DFT results

SG4 gives SnCaTeO6 (space group No. 149) (+1% axial strain in the [1-100] direction) a volume of 13.6 Å³/atom.
r2SCAN-L gives Cu2ScO4 (space group No. 88) a magnetic moment of 0.14 μB/atom.
r2SCAN predicts that GaNi3Co4 (space group No. 139) has a density of states within about 0.2 eV of the Fermi level of 0.814 states/eV per atom, a spin polarisation near the Fermi level of -64.39 % and a largest spin moment on one atom of 1.833 μB.
r2SCAN predicts that CoMn5 (space group No. 189) (applied [0001]–[11-20] shear of +4.5%) (remark: doubtful: two programs disagree under PBEsol) has an extinction coefficient at 589 nm of 5.922, a refractive index at 193 nm of 0.694 and an extinction coefficient at 193 nm of 2.132.
PET-MAD-S 1.6 (machine-learned potential) gives SnGeSeTe (space group No. 47) a shear modulus (Hill average) of 28.30 GPa, a Young's modulus (Hill average) of 70.71 GPa, a Poisson's ratio (Hill average) of 0.249, a longitudinal speed of sound in a polycrystal of 3.751 km/s, a transverse speed of sound in a polycrystal of 2.167 km/s and an elastic Debye temperature of 237.5 K.
MACE-MPA-0 (machine-learned potential) gives AuCs5O2S (space group No. 123) a bulk modulus of 21 GPa.
SCAN predicts that ScYSe (space group No. 129) (constrained to the YScTe lattice) has a density of states within about 0.2 eV of the Fermi level of 0.956 states/eV per atom.
WC predicts that GaCoRbF6 (space group No. 162) (remark: doubtful: it includes the strain energy of another functional's geometry) has an energy relative to the P312 order of 86.98 meV/atom.
PBEsol gives TiCa2O4 (space group No. 91) (+0.5% axial strain in the [001] direction) a hole mass (harmonic mean over directions) of 1.979 m_e, an energy relative to the unstrained cell of -0.020 meV/atom and a uniaxial stress, positive in tension of 0.202 GPa.
r2SCAN predicts that LiCsTeBr4Cl2 (space group No. 5) has an elastic Debye temperature of 116.4 K.
LDA gives In2GeTe4 (space group No. 119) (remark: doubtful: it includes the strain energy of another functional's geometry) a formation energy of -0.09 eV/atom.
SG4 gives SnCd2Pb2Se5 (space group No. 2) (under 4 GPa) (remark: doubtful: the gap is so narrow that the bands may be inverted) a hole mass (harmonic mean over directions) of 0.316 m_e.
PBEsol gives InAgSe2 (space group No. 84) (-0.5% axial strain in the [100] direction) an electron effective mass of 0.40 m_e.
HSE06 gives HgAg2GeTe4 (space group No. 31) a calculated smallest direct gap of 0.320 eV.
PBEsol predicts that Ir4Zr4Si3Ge (space group No. 6) (-1.5% axial strain in the [100] direction) has a volume of 15.9 Å³/atom.
PBEsol predicts that PdSrSb2O6 (space group No. 146) (constrained to the SrPdBi2O6 lattice) (remark: doubtful) has a hole mass (harmonic mean over directions) of 5.509 m_e.